Simulation summary

| formula | space group | functional | frequency of the strongest IR mode [cm^-1] | intensity of the strongest IR band [km/mol] | infrared intensity sum [km/mol] | maximum polar-mode LO frequency ω_LO [cm^-1] |
|---|---|---|---|---|---|---|
| MgV2O2F8 | C2/m | r2SCAN+rVV10 and r2SCAN | 600 | 1191 | 4549 | 1144 |